## reduced-density amorphous InGaZnO₄ (ρ = 5.53 g cm⁻³), O atom (bonded to 4 In; to 3 In without the defect; 3.69 Å from the defect) at an O vacancy (charge 0; the missing O was bonded to 3 In; nearest metals In at 1.8 Å, In at 2.3 Å, In at 2.3 Å, Ga at 3.6 Å and Zn at 3.6 Å)
r2SCAN meta-GGA results
remark: such values missed their lab check; a learned potential made the glass
oxygen-17 quadrupolar coupling C_Q: 3.82 MHz
quadrupole asymmetry parameter η: 0.78